{"formula": "CaY2Rh9", "sg": "C2/m", "case": "neutral interstitial carbon atom, 36-atom supercell, referenced to the pure elements", "xc": "DFT (r2SCAN)", "formation enthalpy [eV]": 1.18}
{"formula": "Ti3Mo3Ge2Si", "sg": "P31m", "case": "neutral molybdenum-site vacancy, 27-atom supercell, referenced to the pure elements", "xc": "hybrid DFT (HSE06)", "remark": "doubtful: it includes the strain energy of another functional's geometry", "formation enthalpy [eV]": 1.67}
{"formula": "Sc3Si", "sg": "Pnma", "case": "neutral scandium-site vacancy (12-fold site), Sc-rich limit, 32-atom supercell", "xc": "PET-OMAD-S (machine-learned potential)", "formation enthalpy [eV]": 2.42}
{"formula": "Sn3PtS6Te2", "sg": "Cm", "case": "neutral sulfur-site vacancy (site 1 of 4), 24-atom supercell, referenced to the pure elements", "xc": "hybrid DFT (HSE06)", "formation enthalpy [eV]": 1.61}